Calculated properties

Q: What does r2SCAN+rVV10 give for Y₂GeI₂ in R3̄m, rhombohedral?
A: The crystallographic density Dx is 5.16 g/cc, the decomposition energy (negative if stable) is -57 meV/atom and the E_coh per atom is 4.58 eV atom⁻¹.